Simulation summary

Task: estimate the r²SCAN result for ordered W0.25Mo0.75O3 [Cm].
Answer: harmonic mean of the directional hole effective masses 1.759 m_0

Q: What does rVV10 give for ordered InSe0.5S0.5 [R3m]?
A: The harmonic mean of the directional hole effective masses is 0.126 m_0.

Q: What does LDA give for a sheet of SrFI [P4/nmm] (2 layers) (remark: doubtful)?
A: The harmonic mean of the directional hole effective masses is 0.657 m_0.

Task: estimate the LDA result for MgPbSSe [R3m].
Answer: harmonic mean of the directional hole effective masses 0.253 m_0

Task: estimate the PBE result for BaSrZrTiO6 [F-43m] (remark: doubtful).
Answer: harmonic mean of the directional hole effective masses 1.246 m_0

Task: estimate the optB86b-vdW result for a two-dimensional structure of ordered MoS0.5Se1.5 [P21/m] (2 layers thick).
Answer: harmonic mean of the directional hole effective masses 1.377 m_0

Q: What does PBEsol give for ordered Sc0.5In0.5N [P2/m] (remark: doubtful)?
A: The harmonic mean of the directional hole effective masses is 0.610 m_0.

Task: estimate the GLLB-SC result for Zn2GeSiN4 [Pc].
Answer: harmonic mean of the directional hole effective masses 0.688 m_0